DFT results

ferroelectric orthorhombic hafnium oxide, substitutional Zr impurity at the Hf site paired with a substitutional Zr impurity at the Hf site, charge -1, spin 1/2, about C1 symmetry, nucleus: O with 1 Hf at 2.03 Å and 2 Zr at 2.08 to 2.12 Å, 2.12 Å from the atom with the most spin by DD-PBE0 on HSE06 geometries (remark: the electron may be partly the host's own) -> ¹⁷O isotropic hyperfine coupling constant 4.31 MHz, ¹⁷O dipolar hyperfine coupling T (A∥ = a_iso + 2T) -1.60 MHz, CQ(¹⁷O) 1.36 MHz, Voronoi spin population of the atom 0.034 electrons